| compound | theory | work function [eV] |
|---|---|---|
| alpha-AlTi3C2 (10-10) | r2SCAN+rVV10 | 4.0 |